DFT results

| Compound | Space group | Case | Method | Result |
|---|---|---|---|---|
| PdAuIn2 | P-3m1, trigonal | +3% biaxial strain in the (0001) plane, other dimensions held | r²SCAN | average distance from each atom to its closest neighbor 2.778 Å; shortest In–neighbor distance in the first coordination shell 2.813 Å; distance from In to its farthest first-shell neighbor 2.921 Å |
| monocalcium gallate | P2_1/m, monoclinic | on the lattice of CaAl2O4 | r²SCAN | average distance from each atom to its closest neighbor 1.959 Å; average nearest-neighbor distance at the 6-coordinate Ga site 1.949 Å |
| Ga4PAs2Sb | I-4 | -3% uniaxial strain along [110], other dimensions held | HSE06 | average distance from each atom to its closest neighbor 2.415 Å; shortest As–neighbor distance in the first coordination shell 2.424 Å; distance from As to its farthest first-shell neighbor 2.477 Å |
| ordered Hf2In0.5Ga0.5 | C2/m, monoclinic | on the lattice of Ti4InGa | PBEsol | average distance from each atom to its closest neighbor 2.759 Å; average nearest-neighbor distance at the 12-coordinate Hf site 2.890 Å |
| LaLu3Se4F4 | Imm2, orthorhombic | on the lattice of LaLu3S4F4 | r²SCAN | average distance from each atom to its closest neighbor 2.456 Å; average nearest-neighbor distance at the 12-coordinate Se site 2.959 Å |
| niobium(III) nitride | I4_1md, tetragonal | +2.4% biaxial strain in the (001) plane, other dimensions held | r²SCAN | average distance from each atom to its closest neighbor 2.264 Å; shortest Nb–neighbor distance in the first coordination shell 2.264 Å; distance from Nb to its farthest first-shell neighbor 2.287 Å |
| ordered Na0.5Li1.5Se | P-4m2, tetragonal | on the lattice of NaLi3Te2 | PBEsol | average distance from each atom to its closest neighbor 2.873 Å; average nearest-neighbor distance at the 8-coordinate Se site 2.895 Å |
| Ti3Pd5 | P4/mmm, tetragonal | +3% biaxial strain in the (001) plane, other dimensions held | r²SCAN | average distance from each atom to its closest neighbor 2.711 Å; shortest Pd–neighbor distance in the first coordination shell 2.665 Å; distance from Pd to its farthest first-shell neighbor 3.374 Å |